1. strontium calcium aluminum oxide (SrCaAl2O6) (space group P4/mmm), uniaxially strained by +1.5% along [001]: LDA electronic density of states near the Fermi level (within about 0.2 eV) 0.644 states/eV per atom
2. strontium calcium ruthenium oxide (SrCaRu2O6) (space group I-42m), -0.8% biaxial strain parallel to (001): GGA-PBEsol electronic density of states near the Fermi level (within about 0.2 eV) 0.539 states/eV per atom, spin polarization ratio near the Fermi energy -22.49 %, largest atomic spin magnetic moment 0.886 μ_B, strain energy E_s 1.396 meV atom⁻¹, mean biaxial stress (tension positive) -2.506 GPa
3. TaWGe2 (space group P4/mmm): GGA-PBE electronic density of states near the Fermi level (within about 0.2 eV) 0.793 states/eV per atom, ⟨v_F⟩ 4.735 10⁵ m/s
4. titanium hafnium nitride (TiHfN2) (space group P3m1), using the TiMoN2 cell parameters: GGA-PBE electronic density of states near the Fermi level (within about 0.2 eV) 0.853 states/eV per atom, ⟨v_F⟩ 2.785 10⁵ m/s
5. face-centered cubic gold: WC electronic density of states near the Fermi level (within about 0.2 eV) 0.285 states/eV per atom, ⟨v_F⟩ 13.35 10⁵ m/s
6. Ba2SbTaO6 (space group P4/mmm): PW91 electronic density of states near the Fermi level (within about 0.2 eV) 0.111 states/eV per atom
7. titanium palladium nickel silicide (Ti2PdNiSi4) (space group Pm), at 3 GPa: GGA-PBE electronic density of states near the Fermi level (within about 0.2 eV) 0.432 states/eV per atom
8. VTi3Si3Ge (space group Pm), using the ZrTi3Si3Ge cell parameters: LDA electronic density of states near the Fermi level (within about 0.2 eV) 0.578 states/eV per atom
9. hafnium titanium carbide (HfTiC) (space group R3m), under biaxial strain of +1.5% in the (10-10) plane, other dimensions fixed: GGA-PBEsol electronic density of states near the Fermi level (within about 0.2 eV) 0.607 states/eV per atom, ⟨v_F⟩ 3.128 10⁵ m/s, strain energy E_s 5.895 meV atom⁻¹, mean biaxial stress (tension positive) 4.779 GPa
10. HfVO4 (space group Cmmm): GGA-PBE electronic density of states near the Fermi level (within about 0.2 eV) 0.519 states/eV per atom, spin polarization ratio near the Fermi energy 100 %, largest atomic spin magnetic moment 1.043 μ_B
11. WSiC2 (space group P3m1), -1% biaxial strain in the (0001) plane: GGA-PBEsol (remark: doubtful: the average over energy may be far from the value at the Fermi level itself, and can even change the other way) electronic density of states near the Fermi level (within about 0.2 eV) 0.314 states/eV per atom
12. Sc4GeAlC2 (space group P-6m2): GGA-PBEsol electronic density of states near the Fermi level (within about 0.2 eV) 0.453 states/eV per atom
13. TaC (space group F-43m): r²SCAN electronic density of states near the Fermi level (within about 0.2 eV) 0.324 states/eV per atom, ⟨v_F⟩ 7.499 10⁵ m/s
14. Ga2AsSb (space group P3m1), on the lattice of In2AsSb: r²SCAN electronic density of states near the Fermi level (within about 0.2 eV) 0.051 states/eV per atom
15. Ti2MoCu3 (space group P3m1), at 15 GPa: GGA-PBEsol electronic density of states near the Fermi level (within about 0.2 eV) 0.880 states/eV per atom
16. Ru2PtNi (space group P4mm), +2.4% biaxial strain in the (001) plane, other dimensions held: GGA-PBEsol electronic density of states near the Fermi level (within about 0.2 eV) 1.369 states/eV per atom, ⟨v_F⟩ 3.361 10⁵ m/s, strain energy E_s 29.29 meV atom⁻¹, mean biaxial stress (tension positive) 13.71 GPa